Within r2SCAN, ordered In$_{0.5}$Ga$_{0.5}$Se$_{0.25}$S$_{0.75}$ (Fmm2, orthorhombic) (remark: doubtful: the cell and its end members may not have kept one structure) is found to have an energy of mixing ΔE$_{mix}$ (reference states: InGaSe$_2$ and InGaS$_2$, both in space group I4/mcm) of 2.923 meV per atom.